Computed values

According to r²SCAN+rVV10, Bi3Pt2Ca2 (No. 12) has an elastic constant (C11) of 91.9 GPa, an elastic constant (C12) of 60.3 GPa, an elastic constant (C13) of 65.7 GPa, an elastic constant (C22) of 96.4 GPa, an elastic constant (C23) of 55.3 GPa and an elastic constant (C33) of 91.0 GPa.
According to r²SCAN, HfTaAu (P4/nmm) has an elastic constant (C11) of 221 GPa, an elastic constant (C12) of 132 GPa, an elastic constant (C13) of 135 GPa, an elastic constant (C33) of 256 GPa, an elastic constant (C44) of 77.4 GPa and an elastic constant (C66) of 97.1 GPa.